Computed values

Within GGA-PBE, VZn2Al in P4/mmm, #123 ((100)-plane biaxial strain: -3%, cell clamped out of plane) is found to have a computed energy gap of 0.00 eV. TlInClBr in P4mm, #99 (uniaxial strain ε = -1% along [001]) was studied in GGA-PBE, where its mh* (harmonic average over directions) equals 0.428 m_0, its strain energy per atom equals 0.166 meV/atom and its uniaxial stress σ (positive in tension) equals -0.172 GPa. PtSSe in C2/m, #12 was studied in PBE+D3(BJ), where its a equals 11.53 Å, its b equals 3.667 Å, its unit-cell parameter c equals 6.345 Å, its crystallographic density Dx equals 9.011 g/cc, its average nearest-neighbor distance equals 2.434 Å and its angle between the a and c axes of the conventional cell equals 122.8 degrees. Within GGA-PBE, pyrargyrite (Ag3SbS3) in R3c (at 1.5 GPa) is found to have an a of 10.81 Å, a unit-cell parameter c of 9.295 Å, a crystallographic density Dx of 5.735 g/cc, an average nearest-neighbor distance of 2.439 Å, a shortest bond length from S to its first coordination sphere of 2.429 Å and a longest S bond length in the first coordination shell of 2.501 Å. In the lab, Ag3SbS3 (pyrargyrite, R3c) at ambient pressure shows a = 11.052, c = 8.718 Å (299 K, X-ray diffraction) and a density of 5.8 g/cm³ (specific gravity, rounded).